Computed values

The initial uptake of bis(cyclopentadienyl)ruthenium after the inhibitor butylphosphonic acid (100 Pa; a layer with a one-molecule gap in each cell wherever it stays, which leaves SiOCH with none) on clean Cu(111) vs. SiOCH modelled as methylated a-SiO$_2$ with 2.8 Si-CH$_3$/nm² and 1.4 OH/nm² (precursor partial pressure 10 Pa) was studied in transition-state theory on rev-vdW-DF2//r2SCAN+rVV10 (no better than guessing on published processes) (remark: this method missed its lab check on sticking probabilities; first steps on ideal surfaces, not a film's selectivity; one patch of a glass that a learned potential made; the limits are for a further step that takes 1 s or no time; the slab may have a lower form; this approach missed its lab check on selectivity; uptake on Cu(111) is rough; uptake on SiOCH may be too low), where its lower bound on the base-10 logarithm of the uptake rate on Cu(111) relative to SiOCH at 150 °C equals -19.1 and its log10(uptake rate on Cu(111) / uptake rate on SiOCH) at 150 °C, upper limit equals -17.5.